Computed values

## MnAl3O6 in R3
PBEsol results
magnetic moment: 0.40 Bohr magnetons per atom

## B2 MgLi
PBEsol results
bulk modulus: 26 GPa

## YAuOSe in R3m
PBEsol results
average DOS within approximately ±0.2 eV of the Fermi level: 0.233 states/eV per atom
average electron speed at the Fermi level: 2.597 10⁵ m/s

## indium telluride (InTe) in R3m, No. 160, +1.2% (0001) biaxial strain
PET-OMAD-S+D3(BJ) (machine-learned potential) results
E$_{strained}$ − E$_{unstrained}$: 1.650 meV per atom
avg. in-plane stress (+ = tension): 0.694 GPa